With GGA-PBEsol, we obtain for Ba2ZrTiO6 (space group #25) (-1.6% uniaxial strain along [100]) an a-axis lattice constant of 4.037 Å, a lattice constant b of 8.141 Å, a cell parameter along the c axis of 4.180 Å, a theoretical density of 6.161 g/cc, an avg. NN distance rNN of 2.132 Å and a minimum first-shell coordination distance d_min of O of 1.824 Å.